When Li_Ag (next to 10 Ag and 2 Pt) in PtAg8 [I4/mmm] (1 in 24) is calculated with r2SCAN+SOC, the density of electronic states g(E) within roughly 0.4 eV on either side of the Fermi level is 0.230 states/eV per atom.

We ran DFT (r2SCAN) on the (001) surface plane of Sc2Zr2N3 [C2/m] (16.3 Å film) and found that its surface energy is 2.08 J/m².

When W substituting for V in Ca3V2O8 [C2/m] (1 in 8) is calculated with DFT (PBEsol) (remark: doubtful: the cell isn't fully relaxed), the cell spin magnetic moment is 0.768 μB and the max. atomic spin moment m_s is 0.177 μB.

When the (010) surface plane of SrCa5Se6 [C2/m] (12.6 Å film) is calculated with DFT (PBEsol), the E_vac − E_VBM is 4.44 eV.

We ran hybrid DFT (HSE06) on the (110) surface plane of Ti2RuNiGe2 [Pmn21] (9.7 Å film) and found that its density of electronic states g(E) within roughly 0.2 eV on either side of the Fermi level is 0.398 states/eV per atom.

We ran hybrid DFT (HSE06) on the (100) surface plane of BaCaCdPAs [Cmc21] (8.7 Å film) and found that its E_vac − E_VBM is 4.00 eV.

We ran DFT (r2SCAN) on F substituting for O (next to 2 Mn and 1 Pd) in a sheet of MnPdO4 (1 in 24) (remark: not the ground state) and found that its E_vac − E_VBM is 7.43 eV.

We ran DFT (PBEsol) on the (110) surface plane of full-Heusler Co2MnGa (4.0 Å film) and found that its density of electronic states g(E) within roughly 0.2 eV on either side of the Fermi level is 1.200 states/eV per atom, its near-E_F spin polarization is -29.11 % and its max. atomic spin moment m_s is 3.181 μB.